product complex of the gas-phase abstraction MoH2Cp2 + O → MoHCp2 + OH, triplet state by PBE0-D3(BJ)//ωB97X-D3(BJ) (remark: not checked against measurements) -> ΔH(298 K) relative to separated reactants -347.4 kJ mol⁻¹
reactant complex for the gas-phase reaction of SiCl<sub>3</sub>(CH<sub>2</sub>CH<sub>2</sub>CH<sub>3</sub>) with Si(OOH)(OSiH<sub>3</sub>)<sub>3</sub> to give Si(OSiH<sub>3</sub>)<sub>3</sub>(OOSiCl<sub>2</sub>(CH<sub>2</sub>CH<sub>2</sub>CH<sub>3</sub>)) and HCl, singlet; second reactant: a molecular model of a hydroperoxide; surface modeled: silica by r2SCAN-D4//ωB97X-D3(BJ) (remark: not checked against measurements) -> ΔH(298 K) relative to separated reactants -24.1 kJ mol⁻¹
intermediate formed when TaI<sub>5</sub> undergoes gas-phase ligand exchange with Al(CH<sub>3</sub>)<sub>2</sub>Cl to yield TaClI<sub>4</sub> and Al(CH<sub>3</sub>)<sub>2</sub>I, singlet, both breaking and forming bonds present by r2SCAN-D4//ωB97X-D3(BJ) (remark: not checked against measurements) -> ΔH(298 K) relative to separated reactants -74.9 kJ mol⁻¹
reactant complex of the gas-phase reaction Si(CH3)3(N(CH3)2) + Si(OH)(CH3)(OSiH3)2 → Si(CH3)(OSiH3)2(OSi(CH3)3) + HN(CH3)2, singlet; second reactant: a molecular model of a silanol beside a methyl; surface modeled: a low-k organosilicate by PBE0-D3(BJ)//ωB97X-D3(BJ) (remark: not checked against measurements) -> ΔH(298 K) relative to separated reactants -52.3 kJ mol⁻¹
product complex of the gas-phase ligand exchange SiHCl3 + Al(N(CH3)2)3 → SiHCl2N(CH3)2 + Al(N(CH3)2)2Cl, singlet spin state by PBE0-D3(BJ)//ωB97X-D3(BJ) (remark: not checked against measurements) -> ΔH(298 K) relative to separated reactants -169.7 kJ mol⁻¹
pre-reaction complex for the gas-phase reaction C<sub>6</sub>H<sub>5</sub>NH<sub>2</sub> + Si(O)(OSiH<sub>3</sub>)<sub>2</sub> → Si(OH)(OSiH<sub>3</sub>)<sub>2</sub>(NHC<sub>6</sub>H<sub>5</sub>), singlet; second reactant: a molecular model of a silanone, which is an Si=O; surface modeled: silica by r2SCAN-D4//ωB97X-D3(BJ) (remark: not checked against measurements) -> ΔH(298 K) relative to separated reactants -131.2 kJ mol⁻¹
the reactant complex of the gas-phase ligand exchange SiH2Cl2 + AlCl3 → SiHCl3 + AlHCl2, singlet by r2SCAN-D4//ωB97X-D3(BJ) (remark: not checked against measurements) -> ΔH(298 K) relative to separated reactants -41.8 kJ mol⁻¹
the product complex of the gas-phase reaction RuCp2 + Si(OH)(NH2)3 → Ru(OSi(NH2)3)Cp + CpH, singlet; second reactant: a molecular model of a silanol on nitride; surface modeled: silicon nitride by ωB97M-V//ωB97X-D3(BJ) (remark: not checked against measurements) -> ΔH(298 K) relative to separated reactants 123.2 kJ mol⁻¹
reactant complex of the gas-phase oxidative addition Ru(dmbd)(CO)2 + CH3CH2I → Ru(C2H5)(dmbd)I(CO)2, singlet; dmbd: 2,3-dimethylbutadiene by r2SCAN-D4//ωB97X-D3(BJ) (remark: not checked against measurements) -> ΔH(298 K) relative to separated reactants -84.8 kJ mol⁻¹
the reactant complex of the gas-phase ligand exchange ScCl3 + SiH2I2 → ScCl2I + SiH2ClI, singlet by ωB97M-V//ωB97X-D3(BJ) (remark: not checked against measurements) -> ΔH(298 K) relative to separated reactants -68.0 kJ mol⁻¹
product adduct of MoF<sub>5</sub> and SiF(NH<sub>2</sub>)<sub>3</sub> resulting from the gas-phase reaction between MoF<sub>6</sub> and Si(NH<sub>2</sub>)<sub>3</sub>, doublet; second reactant: a molecular model of a K centre, which is a threefold Si with an unpaired electron; surface modeled: silicon nitride by ωB97M-V//ωB97X-D3(BJ) (remark: not checked against measurements) -> ΔH(298 K) relative to separated reactants -474.9 kJ mol⁻¹
the product complex of the gas-phase ligand exchange IrCl3 + Si2H6 → IrHCl2 + SiH3SiH2Cl, triplet by ωB97M-V//ωB97X-D3(BJ) (remark: not checked against measurements; strong spin-orbit coupling is left out) -> ΔH(298 K) relative to separated reactants -157.9 kJ mol⁻¹
product complex of the gas-phase silylation Rh(cod)Cp + SiH4 → Rh(SiH3)(cod) + CpH, singlet; cod: 1,5-cyclooctadiene by PBE0-D3(BJ)//ωB97X-D3(BJ) (remark: not checked against measurements) -> ΔH(298 K) relative to separated reactants 23.6 kJ mol⁻¹
the reactant complex of the gas-phase reaction Si(OCH3)3(CH2CH2CH3) + B(OH)(OSiH3)2 → Si(OCH3)2(CH2CH2CH3)(OB(OSiH3)2) + CH3OH, singlet; second reactant: a molecular model of boron's hydroxyl; surface modeled: silica by PBE0-D3(BJ)//ωB97X-D3(BJ) (remark: not checked against measurements) -> ΔH(298 K) relative to separated reactants -35.6 kJ mol⁻¹
reactant complex of the gas-phase oxidative addition Rh(MeCp) + HCl → RhH(MeCp)Cl, triplet state by PBE0-D3(BJ)//ωB97X-D3(BJ) (remark: not checked against measurements) -> ΔH(298 K) relative to separated reactants -52.6 kJ mol⁻¹
product complex for the gas-phase protonolysis reaction Rh(CH<sub>2</sub>CHCH<sub>2</sub>)<sub>3</sub> + CH<sub>3</sub>OH → Rh(CH<sub>2</sub>CHCH<sub>2</sub>)<sub>2</sub>(CH<sub>3</sub>O) + CH<sub>3</sub>CHCH<sub>2</sub>, singlet spin state by PW6B95-D3(BJ)//ωB97X-D3(BJ) (remark: not checked against measurements) -> ΔH(298 K) relative to separated reactants 9.6 kJ mol⁻¹
the reactant complex of the gas-phase ligand exchange Pt(CH2CHCH2)2 + Zn(C2H5)2 → Pt(CH2CHCH2)(C2H5) + Zn(CH2CHCH2)(C2H5), singlet by ωB97M-V//ωB97X-D3(BJ) (remark: not checked against measurements) -> ΔH(298 K) relative to separated reactants -32.0 kJ mol⁻¹
reactant complex of the gas-phase protolysis Co(tmeda)Cl2 + HCOOH → Co(tmeda)(HCOO)Cl + HCl, quartet; tmeda: tetramethylethylenediamine by ωB97M-V//ωB97X-D3(BJ) (remark: not checked against measurements) -> ΔH(298 K) relative to separated reactants -58.5 kJ mol⁻¹
the product complex of the gas-phase abstraction WBr5 + CH3 → WBr4 + CH3Br, triplet by ωB97M-V//ωB97X-D3(BJ) (remark: not checked against measurements; strong spin-orbit coupling is left out) -> ΔH(298 K) relative to separated reactants -169.7 kJ mol⁻¹
product complex of the gas-phase ligand exchange MoCp2Cl2 + AlH3 → MoHCp2Cl + AlH2Cl, singlet spin state by PW6B95-D3(BJ)//ωB97X-D3(BJ) (remark: not checked against measurements) -> ΔH(298 K) relative to separated reactants -236.7 kJ mol⁻¹
gas-phase adduct of Ga(CH<sub>3</sub>)<sub>3</sub> with H<sub>2</sub>O<sub>2</sub> preceding protonolysis to Ga(CH<sub>3</sub>)<sub>2</sub>(OOH) and CH<sub>4</sub>, singlet spin state by r2SCAN-D4//ωB97X-D3(BJ) (remark: not checked against measurements) -> ΔH(298 K) relative to separated reactants -45.6 kJ mol⁻¹
reactant complex of the gas-phase abstraction Ir(MeCp)(chd) + H → Ir(cyclo[C(CH2)CHCHCHCH])(chd) + H2, doublet; chd: 1,3-cyclohexadiene by ωB97M-V//ωB97X-D3(BJ) (remark: not checked against measurements) -> ΔH(298 K) relative to separated reactants 3.7 kJ mol⁻¹
the product complex of the gas-phase reaction CH3CH2SH + SiF(OSiH3)3 → HF + Si(OSiH3)3(SCH2CH3), singlet; second reactant: a molecular model of a fluoride; surface modeled: silica by r2SCAN-D4//ωB97X-D3(BJ) (remark: not checked against measurements) -> ΔH(298 K) relative to separated reactants 59.6 kJ mol⁻¹
reactant complex of the gas-phase abstraction WH2Cp2 + NH2 → WHCp2 + NH3, calculated as a doublet by ωB97M-V//ωB97X-D3(BJ) (remark: not checked against measurements; strong spin-orbit coupling is left out) -> ΔH(298 K) relative to separated reactants -15.6 kJ mol⁻¹
product adduct of Al(CH<sub>3</sub>)<sub>2</sub>F and Si(CH<sub>3</sub>)(OSiH<sub>3</sub>)<sub>3</sub> resulting from the gas-phase reaction between Al(CH<sub>3</sub>)<sub>3</sub> and SiF(OSiH<sub>3</sub>)<sub>3</sub>, singlet; second reactant: a molecular model of a fluoride; surface modeled: silica by r2SCAN-D4//ωB97X-D3(BJ) (remark: not checked against measurements) -> ΔH(298 K) relative to separated reactants -144.7 kJ mol⁻¹
reactant complex of the gas-phase reaction Ru(C2H5)Cp(CO)2 + Si(OH)(OSiH3)3 → RuCp(OH)(CO)2 + Si(OSiH3)3(CH2CH3), singlet; second reactant: a molecular model of a lone silanol; surface modeled: silica by PW6B95-D3(BJ)//ωB97X-D3(BJ) (remark: not checked against measurements) -> ΔH(298 K) relative to separated reactants -32.3 kJ mol⁻¹
reactant complex of the gas-phase protolysis NiCp2 + N2H4 → Ni(NH2NH)Cp + CpH, triplet state by PBE0-D3(BJ)//ωB97X-D3(BJ) (remark: not checked against measurements) -> ΔH(298 K) relative to separated reactants -12.7 kJ mol⁻¹
product complex of the gas-phase protolysis Co(acac)2 + HCl → Co(acac)Cl + Hacac, quartet; Hacac: acetylacetone (enol), acac: acetylacetonate by ωB97M-V//ωB97X-D3(BJ) (remark: not checked against measurements) -> ΔH(298 K) relative to separated reactants -54.5 kJ mol⁻¹
the product complex of the gas-phase ligand exchange ZnCl2 + AlH(CH3)2 → ZnHCl + Al(CH3)2Cl, singlet by r2SCAN-D4//ωB97X-D3(BJ) (remark: not checked against measurements) -> ΔH(298 K) relative to separated reactants -178.7 kJ mol⁻¹
encounter complex for gas-phase conversion of MoO<sub>2</sub>I<sub>2</sub> and Al(CH<sub>3</sub>)<sub>3</sub> into MoO<sub>2</sub>(CH<sub>3</sub>)I and Al(CH<sub>3</sub>)<sub>2</sub>I by ligand exchange, singlet spin state by ωB97M-V//ωB97X-D3(BJ) (remark: not checked against measurements) -> ΔH(298 K) relative to separated reactants -44.1 kJ mol⁻¹
the product complex of the gas-phase abstraction MoCl4 + SiH3 → MoCl3 + SiH3Cl, quartet by r2SCAN-D4//ωB97X-D3(BJ) (remark: not checked against measurements) -> ΔH(298 K) relative to separated reactants -104.6 kJ mol⁻¹
the product complex of the gas-phase silylation WOF4 + SiH4 → WO(SiH3)F3 + HF, singlet by PW6B95-D3(BJ)//ωB97X-D3(BJ) (remark: not checked against measurements) -> ΔH(298 K) relative to separated reactants 97.8 kJ mol⁻¹